DFT results

Q: What does DFT-LDA give for Cr3Se4 (C2/m) (non-spin-polarized)?
A: The DOS near EF (about ±0.4 eV) is 0.932 states/eV per atom.

Task: estimate the DFT-LDA result for Fe3LaSi2 (P6/mmm) (ferromagnetic order).
Answer: DOS near EF (about ±0.4 eV) 1.073 states/eV per atom, spin polarization around the Fermi energy -53.88 % and largest local spin magnetic moment μ_spin 1.145 μ_B

Task: estimate the PBE+D3(BJ) result for V3NbS4Se4 (P-6m2).
Answer: DOS near EF (about ±0.4 eV) 0.501 states/eV per atom, spin polarization around the Fermi energy -12.16 % and largest local spin magnetic moment μ_spin 0.824 μ_B

Q: What does revTPSS give for N8Nb3Ta3V2 (P3m1)?
A: The DOS near EF (about ±0.4 eV) is 0.123 states/eV per atom.

Q: What does DFT (PBE) give for NaLiTaO2 (Cm)?
A: The DOS near EF (about ±0.4 eV) is 0.277 states/eV per atom.

Q: What does DFT (PBE) give for Pd2S2SeTe (P21) (8 GPa)?
A: The DOS near EF (about ±0.4 eV) is 0.542 states/eV per atom.

Q: What does DFT (PBE) give for NSTa2 (Amm2) (+2.4% axial strain in the [010] direction)?
A: The DOS near EF (about ±0.4 eV) is 0.445 states/eV per atom.

Q: What does optB88-vdW give for ReTe8W3 (P-6m2) (4.5 GPa) (remark: doubtful)?
A: The DOS near EF (about ±0.4 eV) is 0.287 states/eV per atom.